First-principles data

low-density a-InGaZnO4 model with ρ = 4.75 g·cm⁻³, O atom (bonded to 1 Ga and 2 Zn; 3.58 Å from the defect) at an O vacancy holding one H (charge -1; as H on metal; the missing O was bonded to 2 In and 1 Ga; nearest metals Ga at 1.7 Å, In at 2.6 Å, Ga at 3.2 Å, Zn at 3.3 Å and In at 3.5 Å) by r2SCAN meta-GGA (remark: such values missed their lab check; a learned potential made the glass; it may ionize in a larger cell; metals trap two of the electrons, and in HSE06 such forms are almost never as stable as charge +1) => ¹⁷O QCC (C_Q) 3.94 MHz, EFG asymmetry parameter η 0.27
a-InGaZnO (In:Ga:Zn = 1:2:1), O atom (bonded to 3 Ga; 2.30 Å from the defect) at interstitial H (charge -1; as a hydroxyl; nearest metals Ga at 2.4 Å, In at 2.5 Å, Ga at 3.0 Å, In at 3.3 Å and Ga at 3.3 Å) by LAK on r²SCAN geometries (remark: such values missed their lab check; a learned potential made the glass; metals trap two of the electrons, and in HSE06 such forms are almost never as stable as charge +1; includes a lasting rearrangement of the glass) => ¹⁷O QCC (C_Q) 5.69 MHz
a-InGaZnO (In:Ga:Zn = 1:3:2), O atom (bonded to 2 Ga and 1 Zn at 1.80 to 2.18 Å), melt-quench model no. 4, without defects by LAK on r²SCAN geometries (remark: such values missed their lab check; a learned potential made the glass) => ¹⁷O QCC (C_Q) 3.26 MHz
amorphous In-Ga-Zn oxide (In:Ga:Zn = 1:3:6), O atom (bonded to 4 Zn; 3.05 Å from the defect) at an O vacancy holding one H (charge +1; as H on metal; the missing O was bonded to 1 In, 1 Ga and 2 Zn; nearest metals Ga at 1.9 Å, Zn at 2.0 Å, Zn at 2.4 Å, In at 2.8 Å and Zn at 3.6 Å) by r2SCAN meta-GGA (remark: such values missed their lab check; a learned potential made the glass) => ¹⁷O QCC (C_Q) -0.68 MHz, EFG asymmetry parameter η 0.83
a-InGaZnO (In:Ga:Zn = 4:1:1), O atom (bonded to 2 In and 1 Ga; 3.18 Å from the defect) at an O vacancy (charge +2; the missing O was bonded to 3 In and 1 Ga; nearest metals In at 2.2 Å, In at 2.3 Å, In at 2.4 Å, Ga at 2.4 Å and In at 3.1 Å) by r2SCAN meta-GGA (remark: such values missed their lab check; a learned potential made the glass) => ¹⁷O QCC (C_Q) 5.15 MHz, EFG asymmetry parameter η 0.31
amorphous form of Ga2O3, O atom (bonded to 4 Ga; 3.18 Å from the defect) at interstitial H (charge +1; as a hydroxyl; nearest metals Ga at 2.4 Å, Ga at 2.5 Å, Ga at 2.6 Å, Ga at 2.6 Å and Ga at 2.7 Å) by HSE06 on r²SCAN geometries (remark: such values missed their lab check; a learned potential made the glass) => ¹⁷O QCC (C_Q) 4.41 MHz
a-InGaZnO (In:Ga:Zn = 5:1:6), O atom (neighbours Zn at 1.95 Å (which has 4 O), Zn at 1.99 Å (4 O), Zn at 2.11 Å (5 O), In at 2.16 Å (6 O); 3.24 Å from the defect) at an O vacancy holding one H (charge +1; as H on metal; the missing O was bonded to 2 In and 2 Zn; nearest metals Zn at 2.2 Å, In at 2.2 Å, Zn at 2.6 Å, Zn at 2.6 Å and In at 2.7 Å) by r2SCAN meta-GGA (remark: such values missed their lab check; a learned potential made the glass) => ¹⁷O QCC (C_Q) 3.41 MHz, EFG asymmetry parameter η 0.58
amorphous In-Ga-Zn oxide (In:Ga:Zn = 1:1:4), O atom (bonded to 1 In and 3 Zn; 3.17 Å from the defect) at an O vacancy holding one H (charge -1; as H on metal; the missing O was bonded to 1 In, 1 Ga and 2 Zn; nearest metals Zn at 1.6 Å, In at 1.6 Å, Zn at 2.1 Å, Zn at 2.4 Å and Ga at 2.9 Å) by HSE06 on r²SCAN geometries (remark: such values missed their lab check; a learned potential made the glass; it may ionize in a larger cell; metals trap two of the electrons, and in HSE06 such forms are almost never as stable as charge +1) => ¹⁷O QCC (C_Q) 3.15 MHz
a-InGaZnO (In:Ga:Zn = 4:2:3), O atom (bonded to 3 In and 1 Ga; 3.94 Å from the defect) (the lower in coupling of 2 such) at an O vacancy holding two H (charge +2; as one H on metal and a hydroxyl; the missing O was bonded to 4 In; nearest metals In at 2.1 Å, In at 2.3 Å, In at 2.6 Å, In at 2.6 Å and In at 3.3 Å) by HSE06 on r²SCAN geometries (remark: such values missed their lab check; a learned potential made the glass) => ¹⁷O QCC (C_Q) -1.91 MHz
amorphous In-Ga-Zn oxide (In:Ga:Zn = 1:1:2), O atom (bonded to 2 Ga and 1 Zn; to 1 In and 2 Ga without the defect; 3.09 Å from the defect) at an O vacancy (charge +2; the missing O was bonded to 1 In, 1 Ga and 2 Zn; nearest metals Zn at 1.8 Å, In at 2.3 Å, Zn at 2.5 Å, Zn at 3.0 Å and Ga at 3.1 Å) by r2SCAN meta-GGA (remark: such values missed their lab check; a learned potential made the glass; includes a lasting rearrangement of the glass) => ¹⁷O QCC (C_Q) 4.50 MHz, EFG asymmetry parameter η 0.76
non-crystalline In-Zn oxide of metal composition In:Zn = 1:3, O atom (bonded to 1 In and 3 Zn; 2.70 Å from the defect) at interstitial H (charge -1; as a hydroxyl; nearest metals In at 2.3 Å, Zn at 2.4 Å, Zn at 2.6 Å, In at 2.7 Å and Zn at 2.7 Å) by HSE06 on r²SCAN geometries (remark: such values missed their lab check; a learned potential made the glass; it may ionize in a larger cell; metals trap two of the electrons, and in HSE06 such forms are almost never as stable as charge +1) => ¹⁷O QCC (C_Q) -1.61 MHz
non-crystalline In-Ga oxide of metal composition In:Ga = 2:1, O atom (bonded to 2 In and 2 Ga; 3.14 Å from the defect) at an O vacancy (charge 0; the missing O was bonded to 2 In and 1 Ga; nearest metals In at 1.5 Å, In at 1.8 Å, Ga at 1.9 Å, Ga at 3.5 Å and In at 3.6 Å) by r2SCAN meta-GGA (remark: such values missed their lab check; a learned potential made the glass; the sign means little, as η is near 1) => ¹⁷O QCC (C_Q) 2.98 MHz, EFG asymmetry parameter η 0.93
a-InGaZnO (In:Ga:Zn = 2:2:1), O atom (bonded to 1 In and 2 Ga at 1.86 to 2.17 Å), melt-quench model no. 8, without defects by LAK on r²SCAN geometries (remark: such values missed their lab check; a learned potential made the glass) => ¹⁷O QCC (C_Q) 5.21 MHz
a-InGaZnO (In:Ga:Zn = 3:1:2), O atom (bonded to 1 In, 1 Ga and 1 Zn at 1.80 to 2.14 Å), melt-quench model no. 3, without defects by LAK on r²SCAN geometries (remark: such values missed their lab check; a learned potential made the glass) => ¹⁷O QCC (C_Q) 4.58 MHz
a-InGaZnO (In:Ga:Zn = 5:1:3), O atom (bonded to 2 In, 1 Ga and 1 Zn; 2.74 Å from the defect) at interstitial H (charge -1; as H on metal; nearest metals Zn at 1.7 Å, In at 1.8 Å, Zn at 2.6 Å, Zn at 3.1 Å and Ga at 3.2 Å) by r2SCAN meta-GGA (remark: such values missed their lab check; a learned potential made the glass; usually not the lowest form at this charge) => ¹⁷O QCC (C_Q) -3.84 MHz, EFG asymmetry parameter η 0.42
a-InGaZnO (In:Ga:Zn = 3:1:1), O atom (bonded to 3 In and 1 Ga; 3.78 Å from the defect) at an O vacancy holding one H (charge -1; as H on metal; the missing O was bonded to 2 In and 1 Zn; nearest metals In at 1.6 Å, In at 2.1 Å, In at 2.2 Å, Zn at 2.6 Å and Zn at 3.1 Å) by r2SCAN meta-GGA (remark: such values missed their lab check; a learned potential made the glass; it may ionize in a larger cell; metals trap two of the electrons, and in HSE06 such forms are almost never as stable as charge +1; the sign means little, as η is near 1) => ¹⁷O QCC (C_Q) -2.57 MHz, EFG asymmetry parameter η 0.99